DFT results

Crystal  Space group  System  Theory  Ionization potential [eV]
PbSbO2Br  I4mm  (100) surface, 7.9 Å film  HSE06  6.15
Al2SeS  -  sheet  LDA  5.96